Within LAK on r²SCAN geometries, an O atom (neighbours Ga at 1.84 Å (which has 3 O), Ga at 1.88 Å (5 O), Ga at 1.98 Å (3 O); 2.39 Å from the defect) at an O vacancy holding one H (charge 0; as H on metal; the missing O was bonded to 3 Ga; nearest metals Ga at 2.2 Å, Ga at 2.4 Å, Ga at 2.6 Å, Ga at 3.1 Å and Ga at 3.3 Å) in amorphous Ga2O3 (remark: a learned potential made the glass; this form is never the stable one in HSE06) is found to have a s-orbital spin population in the atom's PAW sphere of 0.009 electrons and a l = 1 projected spin population in the atom's PAW augmentation sphere of 0.052 electrons.
Within a collision-limit estimate on r²SCAN-D4//PBE0-D3(BJ), the gas-phase reaction Fe(iPr-amd)2 → Fe(iPr-amd) + iPr-amd (iPr-amd: N,N'-diisopropylacetamidinato) (remark: not checked against measurements; a ground state's spin is unsure) is found to have an upper bound on log10(k∞/s⁻¹) at 200 °C of -23.0, an upper bound on log10(k∞/s⁻¹) at 300 °C of -15.2 and an upper bound on log10(k∞/s⁻¹) at 400 °C of -9.8.